| crystal | space group | case | functional | result |
|---|---|---|---|---|
| Cs2B2S3O13 | P21/c | - | r²SCAN shifted to the HSE06 gap | refractive index at 589 nm (along b) 1.56; refractive index at 589 nm (at 25° from a) 1.57; refractive index at 589 nm (at 40° from c) 1.58 |
| Sn5Ni2La4 | C2/m | - | DFT (r2SCAN) | volume 26.2 Å³/atom |
| RhRuY4 | C2/c | 99Ru Mössbauer spectrum | DFT (r2SCAN) | isomer shift against Ru metal (Ru) 0.17 mm/s; quadrupole coupling (Ru) -1.00 mm/s; field gradient Vzz (Ru) -12.9 ×10²¹ V/m²; field gradient's asymmetry (Ru) 0.18 |
| RhYF7 | P21/c | - | DFT (r2SCAN) | net moment 0.00 μB/atom |
| CuPtAsO6 | P-31c | - | DFT (r2SCAN) | net moment 0.22 μB/atom |
| IrNi4Mn | Cmmm | - | DFT (r2SCAN) | states at Fermi level with spin-orbit coupling 0.79 per eV per atom; cohesive energy with spin-orbit coupling 4.75 eV/atom |
| SnGa4Pd3Ca2 | P-4m2 | - | DFT (r2SCAN) | nearest neighbours (Pd–Ga) 2.46 Å; nearest neighbours (Ga–Sn) 2.70 Å; nearest neighbours (Ca–Ga) 3.22 Å |
| La2Ga3Ge | P-6m2 | - | DFT (r2SCAN) | mean interband ε2 from 800 to 2500 nm 17 |